aminated monoclinic HfO2(001), with 3.8 bridging NH2 and 3.8 bridging OH per nm², reaction O-H* + MoCl5 → O-MoCl4* + HCl, 1.06 nm² cell by r2SCAN+rVV10 (remark: this method missed its lab check on barriers; the adsorbed molecule has a nearly broken bond; the slab has a lower form) -> barrier height measured from the adsorbed state 0.62 eV
TiN(111), with a full layer of O in the places of the next N, and H on one O in three, carrying the product of O-H* + Mo(NMe2)4 → O-Mo(NMe2)3* + HNMe2, reaction Mo(NMe2)3* + H2 → MoH(NMe2)2* + HNMe2, 0.93 nm² cell by r2SCAN+rVV10 (remark: not checked against measurements; the precursor's own reaction is doubtful) -> barrier height measured from the adsorbed state 1.73 eV, E_TS − E(separated reactants) 1.60 eV, overall energy change of reaction from isolated reactants to isolated products 0.60 eV